Simulation summary

[LDA] tetragonal RbKH2 [#123] (remark: doubtful: it includes the strain energy of another functional's geometry): enthalpy of mixing ΔH_mix from the Fm-3m end members KH and RbH = 9.384 meV/atom